[PBEsol] orthorhombic CoZrMg (Cmcm, no. 63), neutral zirconium monovacancy, 36-atom cell, from the pure elements: defect formation energy = 3.9 eV
[TM] monoclinic Bi2In3Sr2 (C2/m, no. 12), (110) facet, 9.5 Å film: work function = 3.2 eV